Hf2ZrPt2Se10 [No. 8] by PET-MAD-S 1.6+D3(BJ) (machine-learned potential) -> mean atomic volume 24 Å³ per atom
Li2TaO3(010) surface [No. 12], thickness t = 8.8 Å by SevenNet-0 (machine-learned potential) -> surface energy σ 1.5 J m-2
CaY2Ru [No. 123] by HSE06 hybrid DFT -> density of states within about 0.2 eV of the Fermi energy 0.467 states/eV per atom
TaRe3S4Te4 [No. 160], Sb dopant on a Te site (next to 3 Re), on 1 of 16 sublattice sites by r2SCAN meta-GGA -> cell length a 7.138 Å, c-axis lattice parameter 18.27 Å, average bond length at the dopant site (3 nearest neighbors) 2.768 Å, relative change in volume per atom 0.229 %
Rb2SrSn2Se4 [No. 12], I dopant on a Se site (7-fold site), on 1 of 12 sublattice sites by N12 (remark: doubtful: it includes the strain energy of another functional's geometry) -> ΔE_sub 0.8 eV
Au5Ag4Zn4 [No. 2], neutral interstitial Au, 26-atom simulation cell, with respect to the elemental phases by PET-OMat-S (machine-learned potential) (remark: doubtful: the cell, or its vacuum, may be too small for this result) -> energy of formation 1.1 eV
Hf3NbCN2 [No. 107] by r2SCAN meta-GGA -> density of states within about 0.4 eV of the Fermi energy 0.402 states/eV per atom
monoclinic NiWO4, P dopant on an O site (next to 1 Ni and 2 W), on 1 of 16 sublattice sites by GGA-PBEsol (remark: not the ground state) -> total spin magnetic moment of the cell 5.022 μB, largest on-site spin moment 1.309 μB
BaSnBi2 [Cmcm], (001) surface, 9.0 Å film by HSE06 hybrid DFT -> calculated VBM–CBM gap 0.0 eV
Eu3GaO6 [No. 36], neutral Xe interstitial, 40-atom simulation cell by GGA-PBEsol -> total spin magnetic moment of the cell 72 μB, largest on-site spin moment 6.089 μB
PdNi2Ge2Si [No. 99], neutral vacancy on the Ge sublattice (next to 4 Ni, 4 Pd and 1 Si), 24-atom simulation cell by r2SCAN meta-GGA -> density of states within about 0.4 eV of the Fermi energy 0.478 states/eV per atom
Au2AgAl [No. 123] by HSE06 hybrid DFT -> density of states within about 0.4 eV of the Fermi energy 0.247 states/eV per atom
Sc2Au3In [P-3m1], (10-10) surface, 4.1 Å film by r2SCAN+SOC -> density of states within about 0.2 eV of the Fermi energy 0.746 states/eV per atom
PbSeO4 [P21/c] by HSE06 hybrid DFT -> separation of the closest pair of atoms 1.631 Å
In3Ga2P4As [No. 119], Sn dopant on an In site (next to 2 As and 2 P), on 1 of 9 sublattice sites by HSE06 hybrid DFT (remark: doubtful: it includes the strain energy of another functional's geometry) -> ΔE_sub 1.6 eV
FeCo4Ni3B4 [No. 38], Ru dopant on a Co site (next to 4 B, 2 Co and 9 Ni), on 1 of 12 sublattice sites by r2SCAN meta-GGA -> density of states within about 0.4 eV of the Fermi energy 0.647 states/eV per atom, spin polarization near the Fermi level -48.10 %, total spin magnetic moment of the cell 24.72 μB, largest on-site spin moment 2.719 μB
LaCuIn(10-10) surface [No. 189], thickness t = 12.9 Å by r2SCAN meta-GGA -> surface energy σ 1.1 J m-2
ordered ScSe0.8S0.2(010) surface [No. 71], thickness t = 5.3 Å by HSE06 hybrid DFT -> calculated VBM–CBM gap 0.0 eV
Fe2Pt2Ni5, film, in (100) orientation,, ~12 Å thick, indexed on the ordered crystal's axes, outermost Ni replaced by Pd by HISS -> calculated VBM–CBM gap 0.0 eV
Ca2CdSbBi(100) surface [No. 36], thickness t = 9.3 Å by HISS -> calculated Eg^dir 0.818 eV
wurtzite-derived ZnSiN2, Ru dopant on a Zn site, doped with 25% ruthenium by BEEF-vdW -> total spin magnetic moment of the cell 2 μB, largest on-site spin moment 1.445 μB
MgGa5 [No. 12], neutral vacancy on the Mg sublattice, 36-atom simulation cell by r2SCAN meta-GGA -> average nearest-neighbor outward relaxation at the defect site -0.110 Å, maximum host-atom displacement Δr_max 0.151 Å
RhCo [No. 123] by HSE06 hybrid DFT -> calculated VBM–CBM gap 0.0 eV
PdAl3(100) surface [No. 62], thickness t = 16.8 Å by r2SCAN meta-GGA -> surface energy σ 1.5 J m-2
TaVMoC2 [No. 160] by GGA-PBEsol -> density of states within about 0.4 eV of the Fermi energy 0.584 states/eV per atom
Pd2Te [No. 139] by PET-MAD-S 1.6 (machine-learned potential) -> mean atomic volume 18 Å³ per atom
CoNi2Zn [I4/mmm], (100) surface, 3.5 Å film by PBEsol+SOC -> density of states within about 0.2 eV of the Fermi energy 1.459 states/eV per atom, largest on-site spin moment 1.765 μB, highest atom-resolved orbital moment mL in absolute value 0.087 μB
Pt11In5 [No. 10], neutral vacancy on the Pt sublattice (site 1 of 7), 32-atom simulation cell by r2SCAN+SOC -> density of states within about 0.4 eV of the Fermi energy 0.397 states/eV per atom
CdAlCl4 [P-1], sheet, 1 layer by DFT-LDA -> ionization potential (IP) 6.6 eV
SeS [P212121], Sb substituting for S (site 2 of 2), 1 in 16 by HSE06+D3(BJ) -> calculated widest band gap in the vicinity of the Fermi level 0.913 eV, calculated occupied-unoccupied gap 0.830 eV, total spin magnetic moment of the cell 1 μB, largest on-site spin moment 0.292 μB
BeHg3Te4(100) surface [No. 121], thickness t = 12.6 Å by HSE06 hybrid DFT (remark: doubtful: the cells may differ in a second way, such as a distortion that only some of them made, so their differences needn't come from the stated change) -> calculated VBM–CBM gap 1.6 eV
AsP3 [Pm], sheet, 2 layers by r2SCAN meta-GGA (remark: doubtful) -> electron affinity χ 4.1 eV